compound & theory & remark & d_Mo–N of the adsorbed species [angstrom] \\
\hline
Mo/N-terminated β-Mo2N(001) with adsorbed Mo(NH2)(PF3)2 & rev-vdW-DF2 & some starts fell apart, so it may be short-lived & 2.18 \\